Computed values

[revTPSS] C15 LaMg2 in Fd-3m, neutral Mg_i defect, 24-atom cell: average DOS within approximately ±0.4 eV of the Fermi level = 0.905 states/eV per atom
[WC] (11-20) S2TlY surface in R-3m, 5.9 Å film (remark: doubtful: it includes the strain energy of another functional's geometry): γ_surf = 0.82 J/m^2
[r2SCAN] (111) cubic Ag2O surface, 10.9 Å film: ⟨d_NN⟩ = 2.059 Å, geometric slab thickness excluding atomic radii = 9.557 Å, shortest interatomic distance = 2.028 Å
[r2SCAN] Bi2S3Sb2Se3 in Cm: hole conductivity effective mass (directional harmonic mean) = 0.584 m_0
[PBEsol] (010) BiGe2SbTe5 surface in Cm, 6.1 Å film: γ_surf = 0.17 J/m^2
[HSE06@PBE] HfSSe in C2/m, 2D slab, 5 layers: calculated band gap E_g = 1.41 eV
[PW91] (110) gamma-BLiO2 surface, 4.5 Å film: ionization potential = 6.20 eV
[PBE] AgAu, (101) thin film, about 10 Å thick ({111} on the underlying cubic axes): unit-cell parameter a = 2.909 Å, unit-cell parameter b = 5.116 Å, ⟨d_NN⟩ = 2.904 Å, thickness d from the bottommost to the topmost atom = 7.227 Å
[PBEsol] Ca2SbCl in P3m1, (11-20) surface, 11.4 Å film: ionization potential = 3.99 eV
[PBE] GeSi in Imm2, neutral V_Si defect (site 3 of 5), 30-atom cell, Si-rich (remark: doubtful: it includes the strain energy of another functional's geometry): E_form = 2.39 eV
[LDA] CIn2S in P3m1, Sn_In defect (4-fold site), under +1% of biaxial strain in the (0001) plane (on the ordered crystal's own axes), 25% Sn: calculated ε(lowest unoccupied) − ε(highest occupied) = 0.000 eV
[PBEsol] Ni3Pd2 in Immm: average DOS within approximately ±0.2 eV of the Fermi level = 1.687 states/eV per atom, electron spin polarization in an energy window around E_F = -80.80 %, largest single-site spin moment (m_max) = 0.785 Bohr magnetons